Computed values

Task: estimate the HISS result for interstitial H near the interface of orthorhombic HfO2(100) on amorphous SiO2 (3.5 Å into the orthorhombic HfO2 from interface 1, bonded to 1 O at charge +1, bonded to 3 Hf at charge -1) (remark: one site in one model; a metastable level in HSE06; the H stays a proton, with its electrons on the stack's own atoms; the same calculation in HSE06 missed its lab check).
Answer: Et − EV (+1/0, o-HfO₂) 6.30 eV and Et − EV (0/-1, o-HfO₂) 3.02 eV